Simulation summary

DFT-r2SCAN gives antiperovskite Sc3AlC [Pm-3m] (r2SCAN structure) (remark: its Fermi surface is small, so slight doping could change this greatly) an areal ballistic conductance for transport normal to the (001) plane of 0.0484 ×10¹⁵ S/m², an areal ballistic conductance for transport normal to the (110) plane of 0.0442 ×10¹⁵ S/m² and an areal ballistic conductance for transport normal to the (111) plane of 0.0449 ×10¹⁵ S/m².

RPBE gives L12 Mg3In [Pm-3m, No. 221] (remark: not checked against measurements) an areal ballistic conductance for transport normal to the (001) plane of 0.809 ×10¹⁵ S/m², an areal ballistic conductance for transport normal to the (110) plane of 0.829 ×10¹⁵ S/m², an areal ballistic conductance for transport normal to the (111) plane of 0.819 ×10¹⁵ S/m² and a ⟨G/A⟩ in the ballistic limit, averaged over all plane normals of 0.822 ×10¹⁵ S/m².